polar orthorhombic (Pca21) HfO2 with Si on 6.25% of the cation sites and Ti on 6.25% of the cation sites, stress-free, one quasi-random Hf28Si2Ti2O64 cell, single domain, axis 1 the long one and 3 along the polarization as counted from fluorite; r²SCAN+rVV10 (remark: the polar phase is strongly distorted); clamped-ion piezoelectric constant e33 0.42 C/m²; internal-strain part of the piezoelectric constant e33 -2.82 C/m²; clamped-ion elastic constant C33 470 GPa